First-principles data

Formula & Space group & Case & Functional & Remark & Top optical phonon [cm⁻¹] \\
\hline
Pd$_7$V & I4/mmm, no. 139 & uniaxial [110] strain of -1% & GGA-PBEsol & without LO-TO splitting & 229 \\
Mg$_4$N$_2$Se & Cmcm, no. 63 & - & PET-OMat-S (machine-learned potential) & without LO-TO splitting & 591 \\
MgTe$_6$Zn$_5$ & P3m1, no. 156 & (10-10) in-plane biaxial strain of +1.6%, no out-of-plane cell relaxation & GGA-PBEsol & without LO-TO splitting & 273 \\
CuHfPdSi$_2$ & I-4m2, no. 119 & - & GGA-PBEsol & without LO-TO splitting & 545 \\
Li2GaScO4 & I-4 & - & HSEsol & without LO-TO splitting & 706 \\
AsCdGaSe & R3m, no. 160 & - & r²SCAN & without LO-TO splitting & 245 \\
SrCaY2Au4Zn4 & C2/m & -2.4% biaxial strain in the (001) plane & MACE-MPA-0 (machine-learned potential) & without LO-TO splitting & 168 \\
SrCdO2 & R-3m & - & SevenNet-l3i5 (machine-learned potential) & without LO-TO splitting & 411 \\